crystal; case; functional; remark; result
amorphous In-Ga-Zn-O (In:Ga:Zn = 1:4:1); "Ga atom (bonded to 4 O; to 5 O without the defect; 2.19 Å from the defect) at an O vacancy (charge 0; the missing O was bonded to 2 Ga and 1 Zn; nearest metals Ga at 1.6 Å, Zn at 1.7 Å, Ga at 2.2 Å, Ga at 2.6 Å and In at 3.3 Å)"; r²SCAN; "not checked against measurements; a learned potential made the glass; with the core hole its sign may differ"; "Ga 1s BE shift (initial state only) vs. mean Ga BE of the defect-free film 0.28 eV; initial-state Ga 1s core-level binding energy shift relative to the same atom in the defect-free structure 0.32 eV"
amorphous In-Ga oxide (In:Ga = 1:5); "Ga atom (bonded to 5 O; 3.17 Å from the defect) at an O vacancy holding one H (charge -1; as H on metal; the missing O was bonded to 1 In and 2 Ga; nearest metals Ga at 1.6 Å, In at 1.7 Å, Ga at 2.2 Å, Ga at 3.3 Å and In at 3.4 Å)"; r²SCAN; "not checked against measurements; a learned potential made the glass; metals trap two of the electrons, and in HSE06 such forms are almost never as stable as charge +1; includes a lasting rearrangement of the glass; without the cell's charged background, about 0.2 eV higher per unit of positive charge; with the core hole its sign may differ"; "Ga 1s BE shift (initial state only) vs. mean Ga BE of the defect-free film -0.23 eV; initial-state Ga 1s core-level binding energy shift relative to the same atom in the defect-free structure 0.01 eV"
gallium zinc oxide (amorphous, 1 Ga per 1 Zn); "Ga atom (bonded to 4 O; to 5 O without the defect; 1.92 Å from the defect) at an O vacancy (charge +2; the missing O was bonded to 2 Ga and 2 Zn; nearest metals Ga at 1.9 Å, Zn at 2.2 Å, Zn at 2.3 Å, Ga at 3.3 Å and Zn at 3.6 Å)"; r²SCAN; "not checked against measurements; a learned potential made the glass; includes a lasting rearrangement of the glass; without the cell's charged background, about 0.2 eV higher per unit of positive charge; with the core hole its sign may differ"; "Ga 1s BE shift (initial state only) vs. mean Ga BE of the defect-free film 0.59 eV; initial-state Ga 1s core-level binding energy shift relative to the same atom in the defect-free structure 0.51 eV"
indium gallium oxide (amorphous, 1 In per 1 Ga); "Ga atom (with a share of the trapped electrons; neighbours O at 1.87, 1.95 and 1.96 Å; nearest metal In at 3.06 Å; 1.57 Å from the defect) at an O vacancy (charge 0; the missing O was bonded to 3 In and 1 Ga; nearest metals Ga at 1.6 Å, In at 2.1 Å, In at 2.3 Å, In at 2.6 Å and In at 3.2 Å)"; r²SCAN; "not checked against measurements; a learned potential made the glass; with the core hole its sign may differ"; "Ga 1s BE shift (initial state only) vs. mean Ga BE of the defect-free film -0.02 eV; initial-state Ga 1s core-level binding energy shift relative to the same atom in the defect-free structure 0.11 eV"
indium gallium oxide (amorphous, 1 In per 2 Ga); "Ga atom (bonded to 4 O; 3.39 Å from the defect) at interstitial H (charge -1; as H on metal; nearest metals Ga at 1.7 Å, In at 1.9 Å, Ga at 3.0 Å, Ga at 3.3 Å and In at 3.3 Å)"; r²SCAN; "not checked against measurements; a learned potential made the glass; usually not the lowest form at this charge; without the cell's charged background, about 0.2 eV higher per unit of positive charge; with the core hole its sign may differ"; "Ga 1s BE shift (initial state only) vs. mean Ga BE of the defect-free film -0.08 eV; initial-state Ga 1s core-level binding energy shift relative to the same atom in the defect-free structure -0.18 eV"
amorphous In-Ga-Zn-O (In:Ga:Zn = 1:3:6); "Ga atom (with a share of the trapped electrons; neighbours O at 1.88, 1.90 and 1.90 Å; nearest metal Ga at 2.39 Å; 1.27 Å from the defect) at an O vacancy with one H 3.7 Å away (charge -1; as H on metal; the missing O was bonded to 1 Ga and 3 Zn; the metals nearest to the vacant site are Ga at 1.3 Å, Ga at 1.7 Å, Zn at 2.3 Å, Zn at 3.3 Å and Zn at 3.4 Å)"; r²SCAN; "not checked against measurements; a learned potential made the glass; metals trap two of the electrons, and in HSE06 such forms are almost never as stable as charge +1; without the cell's charged background, about 0.2 eV higher per unit of positive charge; with the core hole its sign may differ"; "Ga 1s BE shift (initial state only) vs. mean Ga BE of the defect-free film -0.10 eV; initial-state Ga 1s core-level binding energy shift relative to the same atom in the defect-free structure -0.14 eV"
amorphous In-Ga-Zn oxide (In:Ga:Zn = 2:1:3); "Ga atom (bonded to 4 O; 3.38 Å from the defect) at an O vacancy with one H 2.2 Å away (charge -1; as H on metal; the missing O was bonded to 1 Ga and 2 Zn; the metals nearest to the vacant site are In at 1.6 Å, In at 1.8 Å, Ga at 2.5 Å, Zn at 2.6 Å and Zn at 3.2 Å)"; r²SCAN; "not checked against measurements; a learned potential made the glass; the structure isn't a minimum in HSE06; metals trap two of the electrons, and in HSE06 such forms are almost never as stable as charge +1; includes a lasting rearrangement of the glass; without the cell's charged background, about 0.2 eV higher per unit of positive charge; with the core hole its sign may differ"; "Ga 1s BE shift (initial state only) vs. mean Ga BE of the defect-free film 0.02 eV; initial-state Ga 1s core-level binding energy shift relative to the same atom in the defect-free structure 0.19 eV"
amorphous In-Ga-Zn-O (In:Ga:Zn = 2:3:1); "Ga atom (bonded to 4 O; 3.37 Å from the defect) at interstitial H (charge -1; as a hydroxyl; nearest metals Zn at 2.4 Å, Zn at 2.5 Å, In at 2.6 Å, Ga at 2.9 Å and Ga at 3.3 Å)"; r²SCAN; "not checked against measurements; a learned potential made the glass; metals trap two of the electrons, and in HSE06 such forms are almost never as stable as charge +1; includes a lasting rearrangement of the glass; without the cell's charged background, about 0.2 eV higher per unit of positive charge; with the core hole its sign may differ"; "Ga 1s BE shift (initial state only) vs. mean Ga BE of the defect-free film 0.37 eV; initial-state Ga 1s core-level binding energy shift relative to the same atom in the defect-free structure -0.04 eV"
amorphous In-Ga-Zn oxide (In:Ga:Zn = 3:2:1); "Ga atom (bonded to 4 O; 3.87 Å from the defect) at an O vacancy (charge 0; the missing O was bonded to 1 In, 1 Ga and 1 Zn; nearest metals In at 1.8 Å, Ga at 2.5 Å, Zn at 2.6 Å, Zn at 2.7 Å and In at 3.3 Å)"; r²SCAN; "not checked against measurements; a learned potential made the glass; it may ionize in a larger cell; with the core hole its sign may differ"; "Ga 1s BE shift (initial state only) vs. mean Ga BE of the defect-free film -0.08 eV; initial-state Ga 1s core-level binding energy shift relative to the same atom in the defect-free structure -0.03 eV"
gallium zinc oxide (amorphous, 1 Ga per 2 Zn); "Ga atom (neighbours O at 1.79, 1.85, 1.86 and 1.90 Å; nearest metal Ga at 2.77 Å), defect-free, quenched sample 6"; r²SCAN; "not checked against measurements; a learned potential made the glass"; Ga 1s BE shift (initial state only) vs. mean Ga BE of the defect-free film -0.19 eV
a-InGaZnO4 obtained at a quenching rate of 3 K ps⁻¹; "Ga atom (bonded to 4 O; 3.83 Å from the defect) at an O vacancy holding one H (charge -1; as H on metal; the missing O was bonded to 2 In and 1 Zn; nearest metals In at 1.8 Å, In at 1.9 Å, Zn at 2.2 Å, Ga at 3.3 Å and Zn at 3.5 Å)"; r²SCAN; "not checked against measurements; a learned potential made the glass; it may ionize in a larger cell; metals trap two of the electrons, and in HSE06 such forms are almost never as stable as charge +1; without the cell's charged background, about 0.2 eV higher per unit of positive charge; with the core hole its sign may differ"; "Ga 1s BE shift (initial state only) vs. mean Ga BE of the defect-free film 0.24 eV; initial-state Ga 1s core-level binding energy shift relative to the same atom in the defect-free structure 0.01 eV"
amorphous In-Ga-Zn-O (In:Ga:Zn = 1:2:1); "Ga atom (neighbours O at 1.83, 1.84, 1.85, 1.99 and 2.08 Å; nearest metal Ga at 2.86 Å), defect-free, quenched sample 6"; r²SCAN; "not checked against measurements; a learned potential made the glass"; Ga 1s BE shift (initial state only) vs. mean Ga BE of the defect-free film -0.34 eV